PBE0@PBE run on trigonal Al1 B2 Ga1 N4 [P3m1, No. 156], (11-20) face, slab thickness = 4.3 Å finished: electron affinity = 2.6 eV